Within r2SCAN, the (110) facet of L21 VNi₂Al (10.1 Å slab) is found to have an average DOS within approximately ±0.2 eV of the Fermi level of 0.838 states/eV per atom.
The (110) facet of Fe₂CuAl₃ in P4/mmm (6.1 Å slab) was studied in LDA, where its average DOS within approximately ±0.2 eV of the Fermi level equals 0.919 states/eV per atom, its spin polarization around the Fermi energy equals -43.16 % and its max. atomic spin moment m_s equals 1.375 μB.
A thin (100)-oriented layer of ScPd₂Cu (thickness ≈ 10 Å, indexed as {110} in the underlying tetragonal cell, Au substituted for the outermost Cu) was studied in HSE06, where its average DOS within approximately ±0.2 eV of the Fermi level equals 0.314 states/eV per atom.
Within PBEsol, the (11-20) surface of Hf2S in P-3m1 (10.3 Å film) is found to have a vacuum work function of 3.4 eV.
Within PBEsol, the (110) facet of Mg₄Ga₂N in I4₁/amd (6.0 Å slab) is found to have a surface energy γ of 1.2 J m⁻².
The (112̄0) facet of Co₂Ni₇ in P3̄1m (4.2 Å slab) was studied in r2SCAN, where its mean nearest-neighbour distance equals 2.368 Å, its extent of the slab's atomic coordinates along the surface normal equals 3.291 Å and its min. internuclear distance equals 2.328 Å.
Within sX-LDA, bismuth incorporated on the magnesium sublattice (site 1 of 3) in Mg₃CdZn₂S₆ in Cm (substitution level 1/9) is found to have a calculated maximum bandgap in the neighbourhood of the Fermi energy of 1.292 eV, a calculated occupied-unoccupied gap of 0.913 eV, a total spin magnetic moment of the cell of 1 μB and a max. atomic spin moment m_s of 0.388 μB.
Tellurium incorporated on the sulfur sublattice (next to 2 Au) in LaAuS₂ in Pc (substitution level 1/16) was studied in PBEsol, where its energy of substitution equals 0.9 eV.
Within r2SCAN+SOC, a neutral niobium-on-tantalum antisite defect (14-fold site) in ordered Ta₁.₅Nb₀.₅Mo in P4/mmm (24 atoms per supercell) is found to have an average DOS within approximately ±0.4 eV of the Fermi level of 0.959 states/eV per atom.
The (11-20) surface of Hg3ZnTe4 in R3m (9.1 Å film) was studied in PBEsol+D3, where its electron affinity (EA) equals 3.9 eV.
Within r2SCAN, neutral nitrogen at an interstitial site in Y₂RhGa₆ in P3̄ (27 atoms per supercell) is found to have an average DOS within approximately ±0.4 eV of the Fermi level of 0.392 states/eV per atom.
ordered Zr₀.₇₅Ti₀.₂₅Te₂ in R3̄m was studied in rVV10 (remark: doubtful), where its average DOS within approximately ±0.4 eV of the Fermi level equals 0.402 states/eV per atom.
Within HSE06, a neutral missing tellurium atom (site 1 of 6) in ordered W₀.₂₅Mo₀.₇₅S₀.₅Te₁.₅ in Cm (24 atoms per supercell) (remark: doubtful) is found to have a total spin magnetic moment of the cell of 0.000 μB and a max. atomic spin moment m_s of 0.000 μB.
Within HSE06, the (0001) facet of YbAl₂Ge₂ in P3̄m1 (6.7 Å slab) is found to have an ionization potential (IP) of 4.4 eV.
A two-dimensional crystal of V₂MnBr₆ in C2/m (1-layer) was studied in optB86b-vdW (remark: not the ground state; doubtful: it includes the strain energy of another functional's geometry), where its formation enthalpy equals -1.0 eV atom⁻¹.
Y2ZnAl in Fm-3m was studied in r2SCAN, where its formation enthalpy equals -0.4 eV atom⁻¹.